Simulation summary

r2SCAN gives B trapped at a vacancy of Ti in TiAlN2 (space group #141) (B next to 3 N, one Al atom moved from its own site to a site of Ti) an energy quantum of the softest of the three localised boron vibrations with the host held fixed of 78 meV, a B LVM energy (middle of 3 modes, fixed host) of 104 meV and a highest of the three localised-mode energies of boron (frozen host) of 105 meV.